Computed values

Compound, Symmetry, System, Method, net Bader charge of the Fe atom in the transition state [e], μ(Fe) at the transition state [μB], Relaxation volume at the saddle point [Å³], Nearest iron-nitrogen distance at the transition state [Å], Nearest iron-titanium distance at the transition state [Å], Nearest iron-aluminum distance at the transition state [Å]
TiAlN₂, "I4₁/amd, No. 141", "vacancy-mediated migration of Fe, ordered alloy, substitutional on the N site, paired with a N vacancy", DFT-r2SCAN, -1.57, 0.02, 15.1, 1.86, 2.05, 2.22